ωB97X-D3(BJ) gives gaseous Se(vinyl)Cl⁺ (doublet, cation of: chloro(vinyl)selenium) a Se-C distance (center to ligand) of 1.838 Å, a Se-Cl distance of 2.078 Å and a C-Se-Cl angle of 101 degrees.